Within LAK on r2SCAN geometries, an O atom (neighbours Ga at 1.90 Å (which has 3 O), In at 2.19 Å (6 O), In at 2.20 Å (6 O), Zn at 2.42 Å (6 O); 3.03 Å from the defect) at an O vacancy (charge +1; the missing O was bonded to 3 In and 1 Ga; nearest metals Ga at 1.8 Å, In at 2.4 Å, In at 2.4 Å, In at 2.5 Å and Ga at 3.6 Å) in non-crystalline In–Ga–Zn oxide with [In]:[Ga]:[Zn] = 2:1:2 (remark: a learned potential made the glass; this form is never the stable one in HSE06) is found to have a s-projected atomic spin population (PAW sphere) of 0.004 electrons and a p-orbital spin population in the atom's PAW sphere of 0.053 electrons.
Within HISS, amorphous indium gallium zinc oxide (In:Ga:Zn = 5:1:3 in atomic ratio) with interstitial oxygen (site forming a peroxide in charge state 0, one O bonded to Zn (2.03 Å) and two In (2.18 and 2.65 Å), the other to two In (2.10 and 2.16 Å)) (remark: a learned potential made the glass; not checked against measurements, and a related check on crystals missed; a single hole may be bound too weakly; one site in one model) is found to have an effective U of the defect of -0.52 eV.
Within r²SCAN, an O atom (bonded to 3 Ga; 3.53 Å from the defect) at an O vacancy (charge +2; the missing O was bonded to 3 Ga; nearest metals Ga at 2.1 Å, Ga at 2.4 Å, Ga at 3.0 Å, Ga at 3.2 Å and Ga at 3.5 Å) in am-Ga2O3 (remark: such values missed their lab check; a learned potential made the glass; the structure isn't a minimum in HSE06; includes a lasting rearrangement of the glass) is found to have a NQCC C_Q for ¹⁷O of 6.80 MHz and an electric-field-gradient (EFG) asymmetry η of 0.21.
the gas-phase DEA pathway of RhF2(OH) with RhF2⁻ as the ionic fragment and OH as the neutral fragment was studied in B2GP-PLYP-D3(BJ)//ωB97X-D3(BJ) (remark: not checked against measurements), where its minimum energy thermochemically required for the reaction at 0 K equals -0.63 eV.
Within optB88-vdW on rev-vdW-DF2 geometries, an ordered monolayer of the thiol C12H23F3S (R-SH → RS* + H*, R = 12,12,12-trifluorododecyl, H* on a surface anion) on bare monoclinic HfO2(001) (3.79 molecules per nm², 1 per cell) (remark: this kind of calculation missed its lab check; such changes were mostly too negative) is found to have a work function shift relative to the uncoated surface, from the vacuum potential step in the absence of band bending of 1.38 eV.
gaseous Mo(NtBu)2(NMe2)2 (name: bis(tert-butylimido)bis(dimethylamido)molybdenum) was studied in ωB97X-D3(BJ), where its min. Mo-N distance (centre to ligand) equals 1.731 Å, its max. central atom-ligand distance d(Mo-N) equals 1.955 Å, its smallest N–Mo–N bond angle equals 107 deg and its max. bond angle N-Mo-N equals 115 deg.
A C atom (bonded to 3 H and N; one of 6 alike) of intact adsorbed SiH(NMe2)3 on clean α-Al2O3(0001) surface (adsorbed at an areal density of 0.73/nm²) was studied in PBEsol ΔSCF on r2SCAN+rVV10 geometries (remark: not checked against measurements), where its chemical shift ΔEb of the C 1s core level relative to C with 3 H and one N as bonded neighbours in an isolated HSi(NMe2)3 molecule equals 0.34 eV.
Hf replacing Al (HfAl) in AlN (aluminium nitride) was studied in HSE06, where its nearest-neighbour Hf–N distance, charge state +1 equals 2.02 Å, its Hf displacement from the ideal lattice site, charge state +1 equals 0.07 Å, its nearest-neighbour Hf–N distance, charge state 0 equals 2.03 Å, its Hf displacement from the ideal lattice site, charge state 0 equals 0.16 Å, its nearest-neighbour Hf–N distance, charge state -1 equals 2.11 Å and its Hf displacement from the ideal lattice site, charge state -1 equals 0.37 Å.
Within ωB97X-D3(BJ), gaseous Nb(OEt)5 (name: pentaethoxoniobium) is found to have a ZPE of 9.652 eV.
The etch step (*CH2)(*O)2SiF + HF(g) + H2O(g) → (*O)2SiF2 + *CH3 + H2O(g) (HF breaking the Si-C back bond, with H2O as the proton's relay; CH2 in place of one of the site's O neighbours) on OH-terminated α-cristobalite SiO2(101) (4.9 single silanols/nm²) (periodic surface cell, 1.63 nm² in area) was studied in RPBE//r2SCAN+rVV10 (remark: r2SCAN+rVV10 missed its lab check on barriers), where its intrinsic barrier from the adsorbed state equals 2.61 eV, its ΔETS (relative to the separated reactants) equals 1.85 eV and its Ea,rev (from the adsorbed products) equals 1.82 eV.
Within DD-PBE0 on HSE06 geometries, B on Si's site next to Zn on Si's site in diamond cubic Si in Fd-3m (charge 0, spin 1/2, about Cs symmetry, nucleus: Si with 3 Si at 2.33 to 2.36 Å and 1 Zn at 2.34 Å, 4.02 Å from the atom with the most spin) (remark: the ground state is unsure; probably depends on the cell's size) is found to have a Voronoi spin population of the atom of 0.005 electrons.
The initial uptake of tetrakis(dimethylamido)hafnium after the inhibitor 3-hexyne (100 Pa; a layer with a one-molecule gap in each cell wherever it stays) on clean Ru(0001) surface versus an a-HfO2 surface with 6.7 OH groups per nm² (at 10 Pa precursor) was studied in transition-state theory on optB88-vdW//r2SCAN+rVV10 (no better than guessing on published processes) (remark: r2SCAN+rVV10 missed its lab check on sticking probabilities; first steps on ideal surfaces, not a film's selectivity; one patch of a glass that a learned potential made; this approach missed its lab check on selectivity; uptake on Ru(0001) is rough), where its log10[uptake rate on Ru(0001) / uptake rate on HfO2] at 150 °C equals -12.5, its log10[uptake rate on Ru(0001) / uptake rate on HfO2] at 250 °C equals -12.1 and its log10[uptake rate on Ru(0001) / uptake rate on HfO2] at 350 °C equals -11.8.
As replacing W (AsW) in 2H-tungsten(IV) selenide was studied in DD-RSH-CAM, where its nearest-neighbour As–Se distance, charge state 0 equals 2.49 Å, its As displacement from the ideal lattice site, charge state 0 equals 0.58 Å, its nearest-neighbour As–Se distance, charge state -1 equals 2.50 Å and its As displacement from the ideal lattice site, charge state -1 equals 0.58 Å.
An ordered monolayer of the phosphonic acid C12H27O3P (R-PO(OH)2 → RPO3H* + ½ H2, R = dodecyl) on bare Mo(110) (4.09 molecules per nm², 2 per cell) was studied in BEEF-vdW on rev-vdW-DF2 geometries (remark: this kind of calculation missed its lab check; such changes were mostly too negative), where its overlayer-induced change in work function ΔW equals -2.37 eV.
Within r2SCAN+rVV10, h-BN-like AlN with 8.33% B substitution on the cation sublattice, layers constrained to be planar (+3% biaxial strain relative to the wurtzite phase's (0001) plane, one Al44B4N48 SQS cell) (remark: not checked against measurements) is found to have an energy relative to the wurtzite film of 233.7 meV per formula unit.
HfO2 + 25 at.% Zr (cation basis), orthorhombic Pbca, antipolar (fully relaxed, single Hf24Zr8O64 SQS) was studied in r2SCAN+rVV10, where its volume per cation equals 33.06 Å³.
Within RPBE//rev-vdW-DF2, C6H6 on CsCl-type RuSi(110) with mixed Ru/Si termination (slab area 1.7 × 10⁻¹⁴ cm² per cell) (remark: not checked against measurements) is found to have an average binding energy per adsorbate at 0.6 per nm², with negative meaning bound of 0.69 eV and an average binding energy per adsorbate at 1.2 per nm², with negative meaning bound of 0.78 eV.
I on S's site in free-standing monolayer 1T-HfS2 was studied in HSE06 (remark: depends on the cell's size; not checked against measurements), where its formation enthalpy of the neutral defect relative to solid I and α-S equals 1.28 eV.
The reaction CH3* + H* → CH4(g) (recombinative desorption) at the two atoms of one dimer (Si-CH3 and Ge-H) on otherwise Cl-terminated Si(001)-(2×1) (simulation box cross-sectional area: 2.36 nm2) was studied in HSE06-D3(BJ)//r2SCAN+rVV10 with a ωB97M-V cluster correction (remark: r2SCAN+rVV10 missed its lab check on barriers; a higher saddle may lie on the way; other bonds change too; the surface rearranged as it relaxed), where its energy barrier equals 2.70 eV and its Ea,rev (from adsorbed products) equals 1.18 eV.
the reactant complex of the gas-phase insertion WBr5 + SiH2 → W(SiH2Br)Br4 (doublet) was studied in PW6B95-D3(BJ)//ωB97X-D3(BJ) (remark: not checked against measurements; strong spin-orbit coupling is left out), where its enthalpy relative to the separated reactants at 298 K equals -142.3 kJ/mol.
tetragonal (P42/nmc) ZrO2 doped with Si on 3.12% of the cation sites, plus uncompensated vacancies on 1.56% of the O sites (fully relaxed, single Zr31SiO63 SQS) was studied in LDA (remark: the same calculation in r2SCAN+rVV10 missed its lab check), where its mean static dielectric constant at fixed strain equals 33.2, its lowest principal static dielectric constant at constant strain equals 26.6, its intermediate principal component of the static permittivity tensor (clamped) equals 35.3 and its maximum principal value of the clamped static dielectric tensor (constant strain) equals 37.8.
Within RPBE, a 5-atom Ru cluster on Ag(111) (lowest form found, unreacted with the surface) (remark: the same calculation in r2SCAN+rVV10 missed its lab check; the program warned about an electronic state; its magnetic state differs between methods) is found to have an energy released per atom when isolated adatoms aggregate into the cluster (positive if exothermic) of 1.88 eV, an adatom detachment energy (one atom, final state an isolated adatom) of 2.31 eV, a formation energy per atom relative to the bulk metal of 2.14 eV, a cluster binding energy per atom with respect to atoms in vacuum (> 0 if bound) of 3.83 eV and a fragmentation energy into adsorbed clusters of 3 and 2 atoms of 2.99 eV.
An O atom (bonded to 3 In; 2.66 Å from the defect) at interstitial H (charge +1; as a hydroxyl; nearest metals Zn at 2.4 Å, In at 2.5 Å, Zn at 2.5 Å, In at 2.6 Å and In at 2.6 Å) in non-crystalline In–Ga–Zn oxide with [In]:[Ga]:[Zn] = 4:2:3 was studied in HSE06 on r2SCAN geometries (remark: such values missed their lab check; a learned potential made the glass), where its NQCC C_Q for ¹⁷O equals 6.31 MHz.
Within RPBE//rev-vdW-DF2, the reaction RuCp2(g) + CH3OH(g) → Ru(s) + 2 CpH(g) + HCHO(g) (remark: this method missed its lab check, putting depositions too far uphill) is found to have an E_elec(products) − E_elec(reactants) of 1.09 eV, a reaction free energy at 200 °C with each gas at 1 bar of 0.05 eV, a reaction free energy at 300 °C with each gas at 1 bar of -0.14 eV and a reaction free energy at 400 °C with each gas at 1 bar of -0.32 eV.